Calculated properties

When Au3In5Sn3Sb (Amm2) (+0.75% biaxial strain in the (001) plane) is calculated with MACE-MPA-0 (machine-learned potential), the energy relative to the unstrained structure is 0.494 meV atom⁻¹ and the direction-averaged in-plane stress σ_ip (positive for tension) is 0.385 GPa.
We ran GGA-PBEsol on ordered W0.75Mo0.25O3 (No. 123) (uniaxial strain ε = -2% along [001]) and found that its energy relative to the unstrained structure is 11.87 meV atom⁻¹ and its uniaxial stress (tension positive) is -13.83 GPa.
We ran Stillinger-Weber (force field) on ordered ZnTe0.75S0.25 (No. 8) (uniaxial strain ε = +2% along [010]) and found that its energy relative to the unstrained structure is 2.447 meV atom⁻¹ and its uniaxial stress (tension positive) is 1.439 GPa.
We ran CHGNet 0.3.0 (machine-learned potential) on rhombohedral neodymium oxide fluoride (ε_biax = -3% in the (0001) plane) and found that its energy relative to the unstrained structure is 15.17 meV atom⁻¹ and its direction-averaged in-plane stress σ_ip (positive for tension) is -5.696 GPa.
We ran r²SCAN on SnHfSiO6 (No. 3) (uniaxial strain ε = +1% along [010]) (remark: doubtful: it includes the strain energy of another functional's geometry) and found that its energy relative to the unstrained structure is 0.248 meV atom⁻¹.
When ordered Sn0.5Si1.5GeC (No. 8) (uniaxial strain ε = +2% along [100]) is calculated with PET-OMat-S (machine-learned potential), the energy relative to the unstrained structure is 4.066 meV atom⁻¹ and the uniaxial stress (tension positive) is 3.843 GPa.
We ran EAM (force field) on Co2NiCu (No. 160) (+2.4% (10-10) biaxial strain, out-of-plane dimension fixed) and found that its energy relative to the unstrained structure is 13.25 meV atom⁻¹ and its direction-averaged in-plane stress σ_ip (positive for tension) is 7.328 GPa.
When indium(II) telluride (No. 140) (ε_biax = +1% in the (001) plane) is calculated with SevenNet-l3i5 (machine-learned potential), the energy relative to the unstrained structure is 0.567 meV atom⁻¹ and the direction-averaged in-plane stress σ_ip (positive for tension) is 0.263 GPa.
We ran rigid-ion Morse (force field) on ordered Ba0.5Sr0.5TiO3 (No. 107) (ε_biax = +2% in the (100) plane) (remark: doubtful) and found that its energy relative to the unstrained structure is 10.38 meV atom⁻¹ and its direction-averaged in-plane stress σ_ip (positive for tension) is 6.476 GPa.
We ran PET-MAD-S 1.6+D3(BJ) (machine-learned potential) on bazirite (barium zirconium trisilicate) (ε_biax = -1.5% in the (0001) plane) and found that its energy relative to the unstrained structure is 3.277 meV atom⁻¹ and its direction-averaged in-plane stress σ_ip (positive for tension) is -2.512 GPa.
When ordered BaZr0.5Ti0.5O3 (No. 123) (uniaxial strain ε = +2.4% along [100]) is calculated with PET-OMAD-S (machine-learned potential), the energy relative to the unstrained structure is 5.940 meV atom⁻¹ and the uniaxial stress (tension positive) is 5.792 GPa.
When Ga2AlPAs2 (No. 44) (ε_biax = -1% in the (001) plane) is calculated with PET-OMat-S (machine-learned potential), the energy relative to the unstrained structure is 1.598 meV atom⁻¹ and the direction-averaged in-plane stress σ_ip (positive for tension) is -1.135 GPa.
When ordered Zn0.5Cd0.5Te (No. 156) (uniaxial strain ε = -2.25% along [11-20]) is calculated with bond-order (force field), the energy relative to the unstrained structure is 1.399 meV atom⁻¹ and the uniaxial stress (tension positive) is -0.785 GPa.
We ran SevenNet-0 (machine-learned potential) on titanium(III) nitride (uniaxial strain ε = -2.4% along [111]) and found that its energy relative to the unstrained structure is 4.436 meV atom⁻¹ and its uniaxial stress (tension positive) is -6.113 GPa.
When CoPt2Ni (Cm) (-1% uniaxial strain along [100]) is calculated with EAM (force field), the energy relative to the unstrained structure is 0.763 meV atom⁻¹ and the uniaxial stress (tension positive) is -1.939 GPa.
We ran PET-OMAD-S (machine-learned potential) on HgZnPI (Pmm2) (-2% biaxial strain in the (001) plane) and found that its energy relative to the unstrained structure is 5.487 meV atom⁻¹ and its direction-averaged in-plane stress σ_ip (positive for tension) is -1.609 GPa.
We ran PET-OMat-S (machine-learned potential) on MgHgZn2S4 (P3m1) (+1.2% biaxial strain in the (0001) plane) and found that its energy relative to the unstrained structure is 2.197 meV atom⁻¹ and its direction-averaged in-plane stress σ_ip (positive for tension) is 1.256 GPa.
We ran r²SCAN on ordered InP0.25As0.5Sb0.25 (No. 38) (uniaxial strain ε = +1.6% along [010]) and found that its energy relative to the unstrained structure is 1.714 meV atom⁻¹ and its uniaxial stress (tension positive) is 1.159 GPa.
We ran PET-OMAD-S (machine-learned potential) on InAl2As2Sb (No. 44) (uniaxial strain ε = +1.6% along [010]) and found that its energy relative to the unstrained structure is 1.523 meV atom⁻¹ and its uniaxial stress (tension positive) is 1.202 GPa.
When ordered PbSe0.5Te0.5 (No. 166) (ε_biax = +0.5% in the (0001) plane) is calculated with r²SCAN, the energy relative to the unstrained structure is 0.323 meV atom⁻¹ and the direction-averaged in-plane stress σ_ip (positive for tension) is 0.338 GPa.
When ordered Sn0.25Si0.75 (No. 160) (uniaxial strain ε = -1.5% along [0001]) is calculated with GGA-PBE, the energy relative to the unstrained structure is 2.382 meV atom⁻¹ and the uniaxial stress (tension positive) is -2.108 GPa.
When Au5Ag (No. 10) (ε_biax = +1.2% in the (001) plane) is calculated with EAM (force field), the energy relative to the unstrained structure is 2.781 meV atom⁻¹ and the direction-averaged in-plane stress σ_ip (positive for tension) is 2.121 GPa.
When PdNi6Al (No. 123) (ε_biax = -1.6% in the (001) plane) is calculated with EAM (force field), the energy relative to the unstrained structure is 3.002 meV atom⁻¹ and the direction-averaged in-plane stress σ_ip (positive for tension) is -2.623 GPa.
When Hf2ZrNbO8 (No. 115) (uniaxial strain ε = -0.75% along [110]) is calculated with GGA-PBE, the energy relative to the unstrained structure is 0.807 meV atom⁻¹ and the uniaxial stress (tension positive) is -2.885 GPa.
We ran r²SCAN on AlSb (F-43m) (+4.5% biaxial strain in the (111) plane, other dimensions held) and found that its energy relative to the unstrained structure is 45.07 meV atom⁻¹ and its direction-averaged in-plane stress σ_ip (positive for tension) is 5.112 GPa.
We ran GGA-PBE on InB3P4 (No. 215) (uniaxial strain ε = +2.4% along [111]) and found that its energy relative to the unstrained structure is 5.427 meV atom⁻¹ and its uniaxial stress (tension positive) is 4.865 GPa.
We ran PET-OMat-S (machine-learned potential) on Ruddlesden–Popper Li2SrNb2O7 (No. 63) (ε_biax = +1.5% in the (001) plane) and found that its energy relative to the unstrained structure is 3.618 meV atom⁻¹ and its direction-averaged in-plane stress σ_ip (positive for tension) is 3.044 GPa.
We ran r2SCAN+D3(BJ) on HfZr2S3Se3 (No. 156) (uniaxial ε_[11-20] = -4.5%, ε_⊥ = 0) and found that its energy relative to the unstrained structure is 22.57 meV atom⁻¹ and its uniaxial stress (tension positive) is -6.919 GPa.
When InGa2As3 (No. 119) (+2.4% (001) biaxial strain, out-of-plane dimension fixed) is calculated with GFN1-xTB (tight binding), the energy relative to the unstrained structure is 10.92 meV atom⁻¹ and the direction-averaged in-plane stress σ_ip (positive for tension) is 2.799 GPa.
We ran GGA-PBE on ordered Sc0.5In0.25Ga0.25N (No. 139) (ε_biax = +3% in the (001) plane) and found that its energy relative to the unstrained structure is 17.59 meV atom⁻¹ and its direction-averaged in-plane stress σ_ip (positive for tension) is 7.807 GPa.
We ran GGA-PBEsol on CuGaW2O8 (No. 3) (ε_biax = -3% in the (001) plane) and found that its energy relative to the unstrained structure is 17.59 meV atom⁻¹ and its direction-averaged in-plane stress σ_ip (positive for tension) is -9.332 GPa.
When polar orthorhombic zirconium(IV) oxide (ε_biax = +1% in the (001) plane) is calculated with rigid-ion Morse (force field), the energy relative to the unstrained structure is 4.340 meV atom⁻¹ and the direction-averaged in-plane stress σ_ip (positive for tension) is 6.015 GPa.